DFT results

* La1 N1 Ru2 Si2 (I4/mmm), uniaxial strain ε = +3% along [110]: HSE12s density of states within about 0.2 eV of the Fermi level 0.113 states/eV per atom, energy relative to the unstrained cell 9.256 meV/atom, uniaxial stress, positive in tension 6.189 GPa
* Ag2 Cu2 Mg1 Sr1 (P-3m1), constrained to the SrMgCu2Zn2 lattice: r2SCAN-L density of states within about 0.2 eV of the Fermi level 0.369 states/eV per atom
* ordered Ti2Ga0.5In0.5 (P-6m2): HLE17 density of states within about 0.2 eV of the Fermi level 1.242 states/eV per atom
* Ni1 Pt3 Ta6 (Amm2), (100) plane strained biaxially by +1.5%: DFT-PBEsol density of states within about 0.2 eV of the Fermi level 0.780 states/eV per atom, energy relative to the unstrained cell 8.830 meV/atom, mean in-plane stress, positive in tension 5.556 GPa
* YTiInGa (F-43m), on the lattice of YScInGa: DFT-HSE06 density of states within about 0.2 eV of the Fermi level 0.394 states/eV per atom, spin polarisation near the Fermi level 13.05 %, largest spin moment on one atom 1.656 μB
* Ag2 Au1 (C2/m), (001) plane strained biaxially by -2.25%: DFT (LDA) density of states within about 0.2 eV of the Fermi level 0.264 states/eV per atom
* LaPdAl (P-6m2): DFT-HSE06 density of states within about 0.2 eV of the Fermi level 0.642 states/eV per atom, mean Fermi velocity 5.407 10⁵ m/s
* CaLaAuCu (F-43m): r2SCAN-L density of states within about 0.2 eV of the Fermi level 0.730 states/eV per atom, mean Fermi velocity 4.497 10⁵ m/s
* InCu2Sn4 (R-3m), -2% biaxial strain in the (11-20) plane: DFT-r2SCAN density of states within about 0.2 eV of the Fermi level 0.361 states/eV per atom, energy relative to the unstrained cell 4.766 meV/atom, mean in-plane stress, positive in tension -1.664 GPa
* N1 P1 Sc2 (P4/mmm), at a pressure of 4.5 GPa: optB88-vdW density of states within about 0.2 eV of the Fermi level 0.075 states/eV per atom
* ordered CdGe0.5Si0.5Bi2 (I-4): r2SCAN+D3(BJ) density of states within about 0.2 eV of the Fermi level 0.051 states/eV per atom
* Al2 Ir1 Pt2 (P-3m1), at a pressure of 20 GPa: DFT-PBEsol density of states within about 0.2 eV of the Fermi level 0.213 states/eV per atom
* Ni2 Si2 V1 (I4/mmm): DFT-HSE06 density of states within about 0.2 eV of the Fermi level 0.248 states/eV per atom, spin polarisation near the Fermi level -33.82 %, elastic constant C11 133.2 GPa, elastic constant C12 212.6 GPa, elastic constant C13 139.7 GPa, elastic constant C33 343.9 GPa
* Ce1 P1 Pd1 (P6_3/mmc): DFT-r2SCAN density of states within about 0.2 eV of the Fermi level 0.890 states/eV per atom, spin polarisation near the Fermi level 85.19 %, largest spin moment on one atom 0.933 μB
* C1 Mg1 Y3 (Pm-3m), uniaxial strain ∥ [110]: +3%, transverse dimensions constant: DFT (LDA) density of states within about 0.2 eV of the Fermi level 1.400 states/eV per atom
* ordered BaIn0.5Ga1.5 (Cm): HSEsol density of states within about 0.2 eV of the Fermi level 0.113 states/eV per atom
* La1 Ni2 Sc1 Sn2 (P-3m1), at a pressure of 1 GPa: r2SCAN+SOC density of states within about 0.2 eV of the Fermi level 0.422 states/eV per atom
* Au1 Zn4 (Immm), constrained to the AuAg4 lattice: DFT-HSE06 density of states within about 0.2 eV of the Fermi level 0.301 states/eV per atom
* Rh2 Zr1 (P6_3/mmc): DFT (LDA) density of states within about 0.2 eV of the Fermi level 0.521 states/eV per atom
* Cu1 Ru1 Zn2 (P4/mmm): DFT (LDA) density of states within about 0.2 eV of the Fermi level 0.382 states/eV per atom, mean Fermi velocity 4.762 10⁵ m/s
* MgAl (Pm-3m): GW (G₀W₀@PBEsol) density of states within about 0.2 eV of the Fermi level 0.362 states/eV per atom, mean Fermi velocity 13.02 10⁵ m/s
* Ge1 S1 Sc2 Te3 (R3m): LDA (VWN) density of states within about 0.2 eV of the Fermi level 0.271 states/eV per atom
* Al2 Ru3 Si1 (Cmmm): DFT-HSE06 density of states within about 0.2 eV of the Fermi level 0.372 states/eV per atom, shear modulus (Hill average) 140.2 GPa, Young's modulus (Hill average) 354.3 GPa, Poisson's ratio (Hill average) 0.263, longitudinal speed of sound in a polycrystal 7.218 km/s, transverse speed of sound in a polycrystal 4.092 km/s
* Pd1 Pt1 Zr2 (Cmmm), constrained to the Ti2PtPd lattice: TM density of states within about 0.2 eV of the Fermi level 0.746 states/eV per atom, mean Fermi velocity 5.849 10⁵ m/s